First-principles data

Task: estimate the r2SCAN result for N trapped at a vacancy of Si in VSi2 in P6222 (N next to 1 Si and 3 V, including the vacancy's formation, N taken from N2 gas, removed Si referred to the pure element) (remark: not checked against measurements).
Answer: E_sol (no ZPE) 2.57 eV and E_sol (with ZPE) 2.58 eV

Q: What does r2SCAN+rVV10 on rescaled r2SCAN geometries give for Cl trapped at a vacancy of Ir in IrSi in Pnma (Cl next to 4 Si and 1 Ir, including the vacancy's formation, Cl taken from HCl with release of H2, removed Ir referred to the pure element) (remark: not checked against measurements)?
A: The E_sol (no ZPE) is 4.14 eV and the E_sol incl. r2SCAN ZPE is 4.15 eV.

Task: estimate the HSE06 on r2SCAN geometries result for an extra Ge atom in amorphous SiBCN with 8% H (charge +2, Fermi level at mid-gap, mean over cells' lowest sites) (remark: not checked against measurements; the glass is a bond-switching model; the guest binds to a flaw of the glass in some cells; the glass settled further in some cells).
Answer: solution energy referenced to the isolated Ge atom -3.01 eV

Q: What does r2SCAN give for a substitutional Hf impurity (Hf_W) in W in Im-3m, #229 (remark: not checked against measurements)?
A: The E_sol(Hf) vs. bulk Hf is -0.15 eV.

Task: estimate the PBEsol on r2SCAN geometries result for an added Si atom in a-Zr41Si11N48 (initially placed in the largest voids and relaxed, averaged over sites) (remark: not checked against measurements; a learned potential made the glass; the glass settled further at some sites).
Answer: E_sol vs. bulk Si 0.07 eV

Q: What does PBEsol on r2SCAN geometries give for a substitutional Sb impurity (Sb_Rh) in Rh in Fm-3m, #225 (remark: not checked against measurements)?
A: The E_sol(Sb) vs. bulk Sb is -0.46 eV.

Q: What does optB86b-vdW on r2SCAN geometries give for Al replacing Si (Al_Si) in Pd2Si in P-62m, #189 (lowest-energy inequivalent site) (remark: not checked against measurements)?
A: The heat of solution of aluminum (references: bulk Al and bulk Si) is -0.45 eV.

Q: What does PBEsol on r2SCAN geometries give for Os replacing Mo (Os_Mo) in MoN in Pnma, #62 (remark: not checked against measurements; the perfect host can distort, which makes this less sure)?
A: The heat of solution of osmium (references: bulk Os and bulk Mo) is 2.63 eV.

Q: What does optB86b-vdW on r2SCAN geometries give for In on V's site in VN in P-6m2 (rich limits set by the pure elements or spontaneous vacancies, ignoring other compounds) (remark: not checked against measurements; a structure wasn't relaxed in its final electronic state)?
A: The heat of solution of bulk indium at the V-rich limit is 6.81 eV and the heat of solution of bulk indium at the N-rich limit is 4.08 eV.

Task: estimate the RPBE on r2SCAN geometries result for Zr replacing Al (Zr_Al) in Ta2AlC in P63/mmc, #194 (remark: not checked against measurements).
Answer: heat of solution of zirconium (references: bulk Zr and bulk Al) 0.79 eV

Q: What does PBEsol on r2SCAN geometries give for the Ag interstitial (Ag_i) in IrO2 in P42/mnm, #136 (remark: not checked against measurements)?
A: The E_sol(Ag) vs. bulk Ag is 5.86 eV.

Q: What does RPBE on r2SCAN geometries give for Os replacing B (Os_B) in TiB2 in P6/mmm, #191 (remark: not checked against measurements; may not be converged with the cell's size)?
A: The heat of solution of osmium (references: bulk Os and bulk B) is 7.88 eV.